Simulation summary

LDA on r2SCAN+rVV10 geometries gives a free-standing (100) film of 6 cation layers cut from polar orthorhombic (Pca21) HfO2 (polar axis c, 1×2 cell, bare, doped with 1 Ti for Hf per 51 Å² cell, dopants in the outermost cation layer) (remark: not checked against measurements) a solution energy relative to rutile TiO<sub>2</sub> and monoclinic HfO<sub>2</sub> of -0.827 eV per Ti and a doping-induced change in the vacuum level difference (dopant-side surface minus opposite surface) of 0.74 eV.